Relaxed structures from a DFT study of H on Sb's site in GaAlSb2 (P-4m2)

They can include metastable forms and reference structures, such as a clean host or a free molecule. Learned potentials proposed many of the starting structures, and made any amorphous part.

A periodic cell (Al24Ga24HSb47), relaxed in r2SCAN+rVV10:
96
Lattice="8.6766 0 -12.2576 4.3383 13.0149 -6.1288 8.6766 4.3383 12.2576" pbc="T T T"
Al 10.857 10.779 -15.336
Sb 10.955 13.027 -13.916
Sb 10.853 8.628 -13.782
Sb 15.187 12.984 -13.765
Ga 8.676 8.72 -12.257
Ga 13.024 8.674 -12.259
Ga 13.016 12.976 -12.258
Sb 8.702 6.542 -10.679
Sb 13.068 6.51 -10.73
Sb 13.002 10.828 -10.719
Sb 8.661 10.916 -10.735
Sb 17.365 15.173 -10.728
Al 7.181 1.867 -9.721
H 9.102 2.352 -9.556
Al 6.501 6.436 -9.17
Al 10.915 6.509 -9.171
Al 15.189 10.833 -9.2
Al 10.826 10.858 -9.185
Al 15.172 15.162 -9.215
Al 6.466 10.937 -9.118
Al 10.704 2.218 -9.039
Sb 6.645 4.095 -7.901
Sb 6.525 8.668 -7.688
Sb 15.21 8.663 -7.66
Sb 15.16 13.001 -7.658
Sb 10.896 4.392 -7.571
Sb 10.84 8.687 -7.647
Sb 10.774 13.02 -7.627
Sb 6.25 13.073 -7.442
Ga 4.462 4.241 -6.269
Ga 4.417 0.038 -6.23
Ga 8.647 4.334 -6.171
Ga 13.076 4.346 -6.092
Ga 8.664 8.669 -6.121
Ga 13.03 8.668 -6.142
Ga 8.556 13.029 -6.128
Ga 12.976 13.009 -6.138
Ga 17.345 13.017 -6.149
Sb 4.394 6.452 -4.708
Sb 4.351 2.148 -4.627
Sb 8.673 2.155 -4.635
Sb 8.647 6.487 -4.618
Sb 13.021 6.517 -4.592
Sb 8.659 10.847 -4.607
Sb 13.013 10.834 -4.615
Sb 17.373 10.831 -4.639
Sb 4.315 10.874 -4.646
Sb 12.948 15.169 -4.603
Sb 17.345 15.182 -4.629
Al 2.166 2.066 -3.059
Al 6.515 2.148 -3.075
Al 15.2 6.44 -3.079
Al 6.489 6.497 -3.067
Al 10.823 6.479 -3.084
Al 6.47 10.839 -3.089
Al 10.839 10.825 -3.069
Al 15.204 10.844 -3.095
Al 15.164 15.163 -3.099
Sb 2.236 4.299 -1.582
Sb 15.129 8.638 -1.557
Sb 6.479 4.319 -1.528
Sb 10.8 4.311 -1.545
Sb 15.169 4.3 -1.518
Sb 10.849 8.647 -1.534
Sb 6.504 8.675 -1.534
Sb 10.854 12.999 -1.53
Sb 15.188 13.002 -1.534
Ga 17.363 9.057 -0.289
Ga 12.974 4.341 -0.053
Ga 4.342 4.326 0.039
Ga 8.648 4.318 -0.012
Ga 12.992 8.617 0.04
Ga 8.679 8.664 -0.012
Ga 8.694 13.012 -0.004
Ga 13.026 13.007 -0.002
Ga 16.966 4.705 0.444
Sb 13.239 6.447 1.532
Sb 8.755 6.49 1.505
Sb 8.68 10.835 1.51
Sb 13.031 10.827 1.507
Sb 13.031 15.18 1.516
Sb 4.17 2.164 1.564
Al 10.981 6.48 3.008
Al 10.859 10.826 3.047
Al 6.414 2.155 3.061
Al 6.58 6.494 3.058
Al 10.864 15.163 3.061
Sb 6.532 4.325 4.597
Sb 10.882 4.323 4.564
Sb 10.895 8.639 4.564
Sb 10.848 12.99 4.591
Ga 8.714 4.324 6.105
Ga 8.72 8.654 6.102
Ga 13.032 13.029 6.1
Sb 8.692 6.49 7.633
Al 10.892 10.831 9.119

A periodic cell (Al12Ga12HSb23), relaxed in r2SCAN+rVV10:
48
Lattice="-4.3383 -8.6766 -6.1288 4.3383 -8.6766 6.1288 -8.6766 4.3383 6.1288" pbc="T T T"
H -4.375 -6.491 -3.209
Al -2.226 -10.845 -3.126
Al -2.541 -6.48 -2.983
Al -6.185 -6.486 -2.924
Sb -2.123 -13.033 -1.583
Sb -2.221 -8.705 -1.551
Sb -6.483 -8.693 -1.484
Sb -6.496 -4.283 -1.473
Sb -2.241 -4.26 -1.525
Ga -4.254 -13.033 -0.025
Ga -4.326 -8.696 0.047
Ga -8.747 -4.305 -0.027
Ga -0.033 -4.22 -0.041
Ga -4.358 -4.268 0.073
Sb 0.05 -11.082 1.427
Sb -0.042 -6.495 1.436
Sb -0.046 -1.903 1.432
Sb -4.254 -10.873 1.514
Sb -8.714 -6.483 1.484
Sb -4.347 -6.498 1.534
Sb -8.954 -2.151 1.541
Sb -4.418 -2.11 1.587
Al -6.445 -10.836 2.992
Al -2.063 -10.846 3.043
Al -6.552 -6.506 3.038
Al -2.162 -6.506 3.06
Al -6.682 -2.143 3.051
Al -2.166 -2.142 3.053
Sb -6.542 -12.977 4.549
Sb -6.524 -8.697 4.557
Sb -2.126 -8.68 4.606
Sb 2.194 -8.642 4.555
Sb -6.522 -4.334 4.565
Sb -2.11 -4.33 4.584
Sb -6.532 0.038 4.572
Ga -8.675 -12.468 6.12
Ga -8.651 -9.231 6.133
Ga -4.352 -8.696 6.079
Ga 0.057 -8.65 6.131
Ga -8.694 -4.413 6.081
Ga -4.314 -4.319 6.073
Ga -4.364 0.009 6.115
Sb -4.249 -6.505 7.591
Sb -4.33 -2.171 7.62
Sb 0.271 -6.491 7.69
Al -6.458 -6.484 9.115
Al -2.048 -6.484 9.141
Al -6.56 -2.159 9.113

A periodic cell (Al24Ga24HSb47), relaxed in r2SCAN+rVV10:
96
Lattice="8.6766 0 -12.2576 4.3383 13.0149 -6.1288 8.6766 4.3383 12.2576" pbc="T T T"
Al 10.883 10.86 -15.345
Sb 10.865 8.674 -13.784
Sb 10.905 12.985 -13.74
Sb 15.152 12.998 -13.712
Ga 8.683 8.535 -12.265
Ga 8.689 12.999 -12.265
Ga 8.672 0.728 -12.23
Ga 13.007 8.674 -12.219
Ga 13.018 12.979 -12.149
Sb 8.692 6.178 -10.861
Sb 8.672 10.782 -10.76
Sb 13.02 6.499 -10.714
Sb 17.375 15.216 -10.693
Sb 12.994 10.818 -10.649
H 8.683 2.205 -9.332
Al 6.583 6.507 -9.236
Al 10.794 6.482 -9.239
Al 10.793 10.84 -9.157
Al 15.196 10.846 -9.161
Al 6.508 10.86 -9.187
Al 6.848 2.177 -9.06
Al 10.494 2.177 -9.04
Sb 10.785 8.646 -7.661
Sb 6.505 8.677 -7.656
Sb 6.465 13.05 -7.657
Sb 6.544 4.385 -7.623
Sb 10.8 4.385 -7.604
Sb 15.183 8.667 -7.644
Sb 10.809 13.018 -7.613
Sb 15.177 13.023 -7.625
Ga 12.976 8.665 -6.162
Ga 13.008 4.326 -6.138
Ga 4.349 4.396 -6.118
Ga 8.646 8.69 -6.09
Ga 4.346 8.863 -6.095
Ga 8.611 13.048 -6.115
Ga 12.999 13.007 -6.103
Ga 17.363 13.038 -6.126
Ga 8.663 4.396 -6.045
Sb 4.334 11.193 -4.671
Sb 4.387 2.182 -4.64
Sb 8.687 2.192 -4.562
Sb 12.954 6.508 -4.642
Sb 4.327 6.596 -4.589
Sb 13.005 10.818 -4.597
Sb 17.358 10.846 -4.628
Sb 8.652 10.872 -4.581
Sb 12.923 15.182 -4.575
Sb 17.346 15.197 -4.583
Sb 8.64 6.551 -4.522
Al 2.223 2.143 -3.123
Al 15.122 6.484 -3.131
Al 15.206 10.809 -3.072
Al 19.495 10.834 -3.054
Al 6.453 10.876 -3.068
Al 15.147 15.171 -3.069
Al 6.513 2.172 -3.029
Al 10.861 2.189 -3.022
Al 6.46 6.514 -3
Al 10.835 6.508 -3.027
Al 10.835 10.831 -3.048
Sb 2.149 4.277 -1.548
Sb 6.472 4.332 -1.467
Sb 10.863 4.353 -1.465
Sb 15.225 4.386 -1.519
Sb 15.207 8.612 -1.55
Sb 6.489 8.712 -1.498
Sb 10.869 8.675 -1.484
Sb 10.829 13.019 -1.523
Sb 15.186 12.987 -1.537
Ga 4.273 4.313 0.03
Ga 8.67 4.343 0.032
Ga 13.072 4.359 0.024
Ga 17.359 7.987 -0.037
Ga 8.682 8.691 0.015
Ga 13.071 8.659 0.012
Ga 13.019 13.011 -0.01
Ga 8.691 13.052 0.031
Sb 13.044 10.849 1.524
Sb 8.684 10.87 1.542
Sb 13.036 15.194 1.5
Sb 4.055 2.172 1.594
Sb 8.76 6.527 1.551
Sb 13.286 6.517 1.579
Al 6.352 2.166 3.06
Al 6.546 6.508 3.058
Al 11.004 6.518 3.054
Al 10.876 10.867 3.071
Al 10.899 15.216 3.08
Sb 6.498 4.338 4.595
Sb 10.866 4.341 4.586
Sb 10.869 8.685 4.602
Sb 10.865 13.048 4.619
Ga 8.687 4.352 6.108
Ga 8.685 8.658 6.123
Sb 8.677 6.505 7.649

A periodic cell (Al12Ga12HSb23), relaxed in r2SCAN+rVV10 with forces of up to 0.41 eV/Å left:
48
Lattice="-4.3383 -8.6766 -6.1288 4.3383 -8.6766 6.1288 -8.6766 4.3383 6.1288" pbc="T T T"
Al -2.207 -10.92 -3.072
Al -6.539 -6.488 -3.097
Sb -2.301 -4.515 -1.77
Sb -6.549 -8.666 -1.557
Sb -2.251 -8.691 -1.616
Sb -2.189 -13.076 -1.476
Sb -6.497 -4.343 -1.542
Ga -0.056 -8.623 -0.076
Ga -0.111 -4.384 -0.146
Ga -4.319 -4.346 -0.053
Ga -4.379 -8.665 -0.035
Ga -8.646 -4.332 -0.049
Ga -12.55 -3.917 0.58
Sb -4.347 -10.823 1.5
Sb -8.706 -6.505 1.506
Sb -4.346 -6.508 1.501
Sb -0.004 -6.488 1.53
Sb -8.721 -2.2 1.515
Sb -4.339 -2.18 1.489
Sb -0.007 -2.156 1.46
Sb 0.025 -10.75 1.632
H -0.959 -15.123 2.076
Al -11.185 -2.445 2.573
Al -6.526 -6.5 3.032
Al -6.521 -2.193 3.034
Al -2.162 -2.163 3.04
Al -6.513 -10.883 3.052
Al -2.213 -10.837 3.088
Al 2.188 -6.605 3.115
Al -2.186 -6.513 3.059
Al 2.225 -10.772 3.21
Sb -6.513 -13.003 4.635
Sb -6.436 -8.694 4.587
Sb -2.136 -8.664 4.617
Sb -6.516 -4.349 4.591
Sb -2.174 -4.333 4.583
Sb -6.537 -0.026 4.577
Sb 2.425 -8.611 4.877
Ga -8.63 -8.332 5.97
Ga 0.074 -8.661 6.122
Ga -4.336 -4.335 6.126
Ga -4.37 -0.002 6.122
Ga -4.29 -8.681 6.172
Ga -0.043 -4.351 6.172
Sb -4.355 -2.169 7.648
Sb -4.37 -6.491 7.667
Sb -0.065 -6.514 7.682
Al -2.222 -6.501 9.225

A periodic cell (Al24Ga24HSb47), relaxed in r2SCAN+rVV10:
96
Lattice="8.6766 0 -12.2576 4.3383 13.0149 -6.1288 8.6766 4.3383 12.2576" pbc="T T T"
Al 10.839 6.528 -15.289
Al 10.882 10.87 -15.308
Sb 10.852 8.696 -13.753
Sb 15.187 13.015 -13.822
Sb 10.87 13.063 -13.801
Ga 13.044 8.653 -12.26
Ga 13.035 13.007 -12.272
Ga 8.671 8.724 -12.25
Ga 9.158 0.413 -11.672
Sb 13.045 10.827 -10.752
Sb 8.656 6.545 -10.677
Sb 13.023 6.489 -10.727
Sb 8.688 10.876 -10.707
Sb 17.421 15.225 -10.666
H 7.84 2.474 -10.076
Al 10.513 1.823 -9.673
Al 6.519 2.267 -9.18
Al 10.861 6.403 -9.177
Al 10.885 10.774 -9.202
Al 15.198 10.838 -9.186
Al 6.512 10.862 -9.157
Al 15.211 15.182 -9.185
Sb 10.723 4.065 -7.906
Sb 10.932 12.957 -7.682
Sb 6.448 4.371 -7.581
Sb 10.855 8.599 -7.648
Sb 6.523 8.688 -7.625
Sb 15.185 8.665 -7.644
Sb 6.538 13.009 -7.591
Sb 15.23 13.008 -7.641
Ga 12.903 4.226 -6.257
Ga 8.698 4.306 -6.192
Ga 8.771 12.992 -6.187
Ga 4.362 0.025 -6.137
Ga 13.023 8.623 -6.111
Ga 4.354 8.747 -6.095
Ga 8.695 8.66 -6.105
Ga 13.067 12.994 -6.124
Ga 17.381 13.035 -6.093
Sb 13.002 6.401 -4.654
Sb 4.35 2.184 -4.588
Sb 8.71 2.162 -4.619
Sb 8.71 6.459 -4.627
Sb 4.338 6.556 -4.562
Sb 8.69 10.842 -4.605
Sb 13.017 10.815 -4.602
Sb 4.394 10.92 -4.562
Sb 17.353 10.85 -4.577
Sb 13.009 15.166 -4.602
Sb 17.372 15.207 -4.577
Al 2.176 2.109 -3.057
Al 6.546 2.132 -3.071
Al 6.542 6.452 -3.069
Al 10.865 6.478 -3.066
Al 10.849 10.832 -3.055
Al 10.823 15.164 -3.066
Al 15.184 15.199 -3.057
Al 15.172 6.395 -3.041
Al 6.54 10.779 -3.009
Al 15.177 10.867 -3.048
Sb 15.094 8.634 -1.551
Sb 2.229 4.297 -1.516
Sb 6.545 4.292 -1.514
Sb 10.915 4.327 -1.502
Sb 6.551 8.602 -1.503
Sb 10.849 8.656 -1.524
Sb 10.851 13.008 -1.513
Sb 15.169 13.033 -1.498
Sb 15.475 4.464 -1.221
Ga 17.325 9.015 -0.246
Ga 4.395 4.298 0.046
Ga 8.729 4.328 0.009
Ga 13.115 4.365 0.009
Ga 8.699 8.657 0.031
Ga 12.999 13.041 0.037
Ga 8.688 13.072 0.015
Ga 12.971 8.672 0.059
Sb 4.303 2.103 1.514
Sb 8.676 10.862 1.511
Sb 12.998 10.863 1.544
Sb 8.692 6.49 1.551
Sb 13.007 6.508 1.572
Sb 13.011 15.204 1.574
Al 6.513 6.489 3.078
Al 10.843 6.524 3.108
Al 15.141 10.847 3.112
Al 10.829 10.891 3.086
Al 10.921 15.339 3.23
Sb 6.492 4.312 4.606
Sb 10.84 4.344 4.632
Sb 10.824 8.711 4.631
Sb 10.865 13.065 4.635
Ga 8.664 4.337 6.155
Ga 8.662 8.679 6.155
Ga 12.972 8.724 6.185
Sb 8.668 6.508 7.676

A periodic cell (Al24Ga24HSb47, charge -2), relaxed in r2SCAN+rVV10:
96
Lattice="8.6766 0 -12.2576 4.3383 13.0149 -6.1288 8.6766 4.3383 12.2576" pbc="T T T"
Al 10.961 10.778 -15.379
Sb 10.833 8.659 -13.772
Sb 10.836 12.931 -13.784
Sb 15.228 12.957 -13.74
Ga 13.023 8.671 -12.279
Ga 13.014 13.022 -12.277
Ga 8.671 8.669 -12.233
Ga 8.684 12.995 -12.242
Ga 8.204 2.328 -10.947
Sb 8.661 6.438 -10.785
Sb 13.004 6.511 -10.74
Sb 8.652 10.845 -10.696
Sb 13.031 10.848 -10.747
Sb 17.431 15.243 -10.645
H 9.737 1.83 -10.26
Al 10.988 2.071 -9.173
Al 6.518 6.513 -9.194
Al 10.818 6.496 -9.226
Al 10.858 10.838 -9.211
Al 15.191 10.854 -9.191
Al 6.522 10.985 -9.082
Sb 6.498 4.285 -7.715
Sb 10.813 4.3 -7.706
Sb 6.485 8.707 -7.66
Sb 10.829 8.667 -7.663
Sb 10.85 13.013 -7.672
Sb 15.203 13.031 -7.652
Sb 15.181 8.688 -7.642
Sb 6.268 13.068 -7.449
Ga 8.648 4.326 -6.163
Ga 8.601 13.007 -6.248
Ga 13.012 13.037 -6.158
Ga 4.351 4.348 -6.139
Ga 12.989 4.323 -6.143
Ga 8.649 8.709 -6.139
Ga 12.999 8.679 -6.133
Ga 17.379 13.061 -6.118
Ga 4.364 8.812 -6.026
Sb 4.35 11.115 -4.723
Sb 4.347 2.178 -4.623
Sb 8.69 2.176 -4.617
Sb 4.354 6.542 -4.627
Sb 8.673 6.513 -4.638
Sb 13.01 6.506 -4.62
Sb 8.648 10.886 -4.613
Sb 12.987 10.878 -4.625
Sb 17.349 10.882 -4.597
Sb 13.041 15.196 -4.603
Sb 17.391 15.235 -4.595
Al 6.513 2.163 -3.083
Al 10.859 2.185 -3.071
Al 2.192 6.499 -3.076
Al 6.512 6.495 -3.076
Al 10.836 6.502 -3.085
Al 6.42 10.816 -3.117
Al 10.816 10.862 -3.074
Al 15.153 10.901 -3.079
Al 15.218 15.208 -3.064
Al 2.21 2.041 -3.034
Al 15.151 6.447 -3.015
Sb 2.195 4.305 -1.591
Sb 15.155 8.72 -1.594
Sb 6.51 4.331 -1.528
Sb 10.846 4.348 -1.522
Sb 6.525 8.674 -1.535
Sb 10.848 8.683 -1.536
Sb 10.853 13.032 -1.502
Sb 15.168 13.056 -1.498
Sb 15.448 4.526 -1.206
Ga 13.076 4.369 -0.068
Ga 17.366 8.579 -0.108
Ga 4.324 4.338 -0.015
Ga 8.681 4.347 -0.003
Ga 8.684 8.684 -0.002
Ga 13.028 8.689 -0.004
Ga 8.711 13.054 0.068
Ga 13.005 13.074 0.056
Sb 4.406 2.145 1.476
Sb 8.648 6.521 1.534
Sb 12.924 6.515 1.522
Sb 8.702 10.858 1.548
Sb 13.01 10.868 1.535
Sb 13.02 15.241 1.61
Al 15.117 6.383 3.028
Al 6.533 2.177 3.065
Al 6.483 6.512 3.074
Al 10.799 6.535 3.09
Al 10.859 10.907 3.108
Al 10.909 15.405 3.259
Sb 6.507 4.344 4.616
Sb 10.836 4.356 4.626
Sb 10.828 8.716 4.629
Sb 10.887 13.101 4.639
Ga 8.67 4.36 6.17
Ga 8.665 8.68 6.168
Sb 8.675 6.525 7.703

A periodic cell (Al12Ga12HSb23, charge -2), relaxed in r2SCAN+rVV10 with forces of up to 0.24 eV/Å left:
48
Lattice="-4.3383 -8.6766 -6.1288 4.3383 -8.6766 6.1288 -8.6766 4.3383 6.1288" pbc="T T T"
Ga -4.679 -8.409 -5.705
H -3.695 -6.483 -3.544
Al -2.174 -6.536 -2.951
Sb -6.399 -8.529 -1.804
Sb -6.386 -4.561 -1.834
Sb -2.2 -12.969 -1.517
Sb -2.164 -8.726 -1.472
Sb -2.145 -4.329 -1.48
Ga -8.619 -4.428 -0.195
Ga -8.533 -8.676 -0.138
Ga -4.432 -8.755 -0.038
Ga 0.017 -8.677 0.03
Ga -4.418 -4.379 -0.041
Ga -0.324 -13.26 0.394
Sb -0.009 -10.834 1.533
Sb -4.421 -6.575 1.522
Sb -8.664 -6.536 1.459
Sb -0.013 -6.498 1.542
Sb -8.738 -2.262 1.472
Sb -4.367 -2.187 1.482
Sb -0.036 -2.17 1.527
Sb -4.397 -10.888 1.561
Al -1.187 -15.138 2.041
Al -10.854 -6.501 3.019
Al -2.235 -6.543 3.049
Al -6.544 -2.185 3.024
Al -2.174 -10.867 3.083
Al 2.157 -10.831 3.095
Al -6.584 -6.606 3.142
Al 2.165 -6.465 3.077
Al -2.194 -2.204 3.094
Al -6.557 -10.871 3.165
Sb -2.28 -8.698 4.622
Sb 2.13 -8.648 4.611
Sb -6.523 -4.356 4.591
Sb -2.24 -4.385 4.609
Sb -6.468 -0.011 4.576
Sb -6.709 -12.994 4.779
Sb -6.763 -8.749 4.797
Ga -0.079 -8.627 6.123
Ga -0.062 -4.394 6.127
Ga -8.63 0.018 6.145
Ga -4.466 -8.702 6.15
Ga -4.377 -4.367 6.17
Sb -4.327 -2.145 7.625
Sb -4.307 -6.535 7.704
Sb 0.236 -6.504 7.698
Al -2.071 -6.443 9.244

A periodic cell (Al12Ga12HSb23, charge -2), relaxed in r2SCAN+rVV10 with forces of up to 0.17 eV/Å left:
48
Lattice="-4.3383 -8.6766 -6.1288 4.3383 -8.6766 6.1288 -8.6766 4.3383 6.1288" pbc="T T T"
Al -2.62 -6.751 -3.381
Al -6.042 -6.263 -3.394
H -4.326 -6.535 -3.084
Sb -6.451 -8.531 -1.737
Sb -2.22 -4.472 -1.695
Sb -2.185 -8.721 -1.59
Sb -6.472 -4.312 -1.605
Sb -2.163 -13.053 -1.508
Ga -4.371 -8.691 -0.08
Ga -8.639 -4.351 -0.081
Ga -4.322 -4.35 -0.055
Ga -0.425 -13.579 0.538
Ga -12.57 -3.815 0.479
Sb 0.016 -2.113 1.425
Sb -4.349 -10.834 1.485
Sb -8.674 -6.535 1.474
Sb -4.402 -6.548 1.509
Sb 0 -6.533 1.483
Sb -8.816 -2.218 1.507
Sb -4.353 -2.163 1.465
Sb 0.025 -10.919 1.552
Al -2.158 -10.77 3.049
Al -10.864 -6.582 3.036
Al -2.197 -6.499 3.013
Al -6.568 -2.222 2.993
Al -2.146 -2.127 2.999
Al -6.493 -10.841 3.082
Al -6.573 -6.653 3.13
Al 2.172 -6.541 3.069
Al 2.191 -10.782 3.15
Sb -2.197 -4.311 4.542
Sb -6.5 -0.048 4.545
Sb -6.496 -13.048 4.572
Sb -2.187 -8.624 4.612
Sb -6.515 -4.393 4.564
Sb -6.756 -8.796 4.789
Sb 2.418 -8.604 4.769
Ga -8.729 -0.013 6.024
Ga -4.26 0.006 6.011
Ga -4.426 -8.716 6.096
Ga 0.079 -8.629 6.071
Ga -8.69 -4.404 6.098
Ga -4.341 -4.35 6.113
Ga -0.035 -4.359 6.087
Sb -4.338 -6.532 7.644
Sb -4.317 -2.156 7.603
Sb 0.133 -6.492 7.661
Al -2.112 -6.536 9.148

A periodic cell (Al12Ga12HSb23, charge +2), relaxed in HSE06:
48
Lattice="-4.3383 -8.6766 -6.1288 4.3383 -8.6766 6.1288 -8.6766 4.3383 6.1288" pbc="T T T"
H -4.348 -6.487 -3.498
Al -6.182 -6.501 -2.956
Al -2.484 -6.496 -2.975
Sb -2.232 -13.008 -1.612
Sb -6.449 -8.695 -1.509
Sb -2.238 -8.705 -1.538
Sb -6.466 -4.314 -1.487
Sb -2.236 -4.288 -1.531
Ga -4.32 -13.016 0.036
Ga -8.683 -4.346 0.014
Ga -4.334 -8.709 0.068
Ga -4.341 -4.292 0.072
Sb 0.02 -10.801 1.541
Sb -8.685 -6.524 1.488
Sb -4.312 -6.503 1.526
Sb -0.019 -6.512 1.507
Sb -8.931 -2.176 1.537
Sb -0.07 -2.216 1.535
Sb -4.298 -10.868 1.564
Sb -4.431 -2.151 1.589
Al -6.526 -10.85 2.999
Al -10.86 -6.479 2.992
Al -6.507 -6.483 3.011
Al -2.144 -10.842 3.106
Al -2.166 -6.516 3.086
Al -6.675 -2.17 3.058
Al -2.239 -2.173 3.095
Sb -6.436 -13.027 4.511
Sb -6.43 -8.683 4.53
Sb 2.093 -8.672 4.515
Sb -2.148 -8.679 4.634
Sb -6.518 -4.344 4.567
Sb -2.135 -4.349 4.606
Sb -6.521 0.004 4.56
Ga -8.682 3.864 5.737
Ga -8.669 -8.218 5.757
Ga -8.689 -4.298 6.063
Ga -4.331 -4.348 6.08
Ga -8.696 -0.038 6.069
Ga -4.343 0.014 6.069
Ga -4.326 -8.69 6.155
Ga 0.011 -8.692 6.176
Sb -4.226 -6.501 7.618
Sb -4.323 -2.167 7.575
Sb 0.288 -6.513 7.659
Al -6.419 -6.523 9.121
Al -1.998 -6.543 9.121
Al -6.476 -2.16 9.1

A periodic cell (Al12Ga12HSb23), relaxed in HSE06 with forces of up to 0.15 eV/Å left:
48
Lattice="-4.3383 -8.6766 -6.1288 4.3383 -8.6766 6.1288 -8.6766 4.3383 6.1288" pbc="T T T"
Al -2.844 -6.231 -3.624
H -4.785 -6.61 -3.411
Al -2.128 -10.897 -2.995
Al -6.396 -6.533 -2.882
Sb -2.319 -8.505 -1.826
Sb -2.304 -4.349 -1.698
Sb -6.539 -8.736 -1.455
Sb -6.516 -4.292 -1.488
Sb -1.899 -13.057 -1.372
Ga -4.199 -13.024 -0.038
Ga -4.288 -8.689 -0.045
Ga -4.337 -4.318 0.002
Ga -8.669 -4.299 0.052
Sb 0.03 -10.864 1.397
Sb -4.248 -10.853 1.491
Sb -8.69 -6.518 1.512
Sb -4.327 -6.515 1.496
Sb 0.009 -6.538 1.464
Sb -4.38 -2.174 1.544
Sb -8.877 -2.125 1.54
Sb -0.001 -2.253 1.554
Al -6.45 -10.8 2.994
Al -2.074 -10.847 3.035
Al -6.507 -6.505 3.035
Al -2.146 -6.505 3.029
Al -6.624 -2.166 3.017
Al -2.205 -2.181 3.083
Sb -6.404 -12.997 4.519
Sb -6.439 -8.674 4.564
Sb -2.073 -8.67 4.566
Sb 2.161 -8.648 4.572
Sb -2.096 -4.362 4.598
Sb -6.513 -4.328 4.554
Sb -6.534 -0.002 4.556
Ga -8.798 -4.309 5.929
Ga -8.608 3.972 5.857
Ga -8.772 -0.064 5.98
Ga -4.255 -8.716 6.063
Ga -4.313 -4.35 6.091
Ga -4.394 -0.026 6.143
Ga 0.041 -8.685 6.164
Ga -8.259 -9.045 6.503
Sb -4.272 -6.53 7.605
Sb -4.332 -2.198 7.644
Sb 0.18 -6.498 7.664
Al -6.494 -6.464 9.108
Al -2.075 -6.528 9.13
Al -6.491 -2.094 9.19

A periodic cell (Al12Ga12HSb23, charge -2), relaxed in HSE06 with forces of up to 0.12 eV/Å left:
48
Lattice="-4.3383 -8.6766 -6.1288 4.3383 -8.6766 6.1288 -8.6766 4.3383 6.1288" pbc="T T T"
H -5.394 -6.917 -4.187
Al -2.263 -10.942 -3.181
Al -6.622 -6.654 -3.078
Sb -2.175 -13.098 -1.637
Sb -2.13 -8.806 -1.575
Sb -6.437 -4.429 -1.616
Sb -2.1 -4.398 -1.628
Sb -6.507 -8.806 -1.545
Ga -8.681 -4.365 -0.132
Ga -4.255 -4.365 -0.077
Ga -4.307 -8.722 -0.045
Ga 0.006 -4.285 0.043
Ga 0.524 -15.185 1.204
Sb 0.007 -1.956 1.332
Sb 0.056 -10.994 1.456
Sb -4.317 -10.9 1.481
Sb 0.026 -6.562 1.471
Sb -8.668 -6.504 1.494
Sb -4.295 -6.53 1.462
Sb -8.548 -2.221 1.482
Sb -4.255 -2.195 1.481
Al -2.122 -10.921 2.988
Al -2.133 -6.588 3.031
Al -6.469 -6.469 2.998
Al -10.745 -2.319 2.999
Al -2.027 -2.277 2.977
Al -6.41 -2.133 3.042
Al -6.443 -10.915 3.096
Al 2.151 -10.788 3.11
Al 2.15 -6.692 3.084
Sb -6.441 -8.642 4.505
Sb -2.145 -8.76 4.568
Sb -2.151 -4.413 4.567
Sb -6.466 -4.321 4.575
Sb -6.493 0.042 4.598
Sb 2.407 -8.714 4.765
Sb -6.732 -12.873 4.866
Ga -8.662 -8.854 5.971
Ga 0.086 -8.712 6.028
Ga -4.314 -8.69 6.125
Ga -8.656 -4.426 6.109
Ga -4.302 -4.364 6.139
Ga 0.038 -4.404 6.091
Ga -4.328 -0.036 6.147
Sb -0.109 -6.55 7.659
Sb -4.333 -6.518 7.694
Sb -4.315 -2.202 7.684
Al -2.219 -6.34 9.339

A periodic cell (Al12Ga12HSb23, charge -4), relaxed in HSE06 with forces of up to 0.11 eV/Å left:
48
Lattice="-4.3383 -8.6766 -6.1288 4.3383 -8.6766 6.1288 -8.6766 4.3383 6.1288" pbc="T T T"
Ga -4.295 -8.148 -5.415
Al -5.905 -6.502 -3.657
Al -2.759 -6.529 -3.671
Al -2.167 -10.926 -3.026
H -4.326 -6.484 -2.894
Sb -6.48 -8.57 -1.759
Sb -6.491 -4.461 -1.766
Sb -2.192 -8.574 -1.743
Sb -2.182 -4.454 -1.746
Sb -1.985 -13.044 -1.388
Ga -4.342 -8.708 -0.158
Ga -4.348 -4.338 -0.173
Ga -0.076 -8.693 -0.084
Ga -8.63 -4.328 -0.148
Ga 0.018 -13.543 0.694
Sb -4.373 -6.523 1.423
Sb -4.324 -2.178 1.423
Sb -4.352 -10.843 1.473
Sb 0.024 -10.844 1.503
Sb -8.68 -6.509 1.465
Sb 0.036 -6.511 1.48
Sb -8.754 -2.206 1.481
Sb 0.041 -2.174 1.484
Al -2.152 -10.833 3.023
Al -2.187 -6.512 2.974
Al -6.527 -2.176 2.959
Al -2.139 -2.184 3.007
Al -6.494 -10.849 3.103
Al -6.523 -6.592 3.058
Al 2.182 -6.488 3.125
Al 2.133 -10.748 3.158
Sb -6.519 -4.348 4.539
Sb -6.508 -0.004 4.532
Sb -2.191 -8.652 4.558
Sb -2.189 -4.357 4.556
Sb -6.64 -12.977 4.712
Sb -6.664 -8.715 4.705
Sb 2.352 -8.598 4.756
Ga -8.737 0.005 6.037
Ga -4.27 0.009 6.013
Ga -4.384 -8.7 6.088
Ga 0.025 -8.602 6.072
Ga -4.354 -4.354 6.124
Ga 0.035 -4.378 6.071
Sb -4.33 -2.146 7.627
Sb -4.368 -6.521 7.675
Sb 0.073 -6.484 7.691
Al -2.155 -6.425 9.205
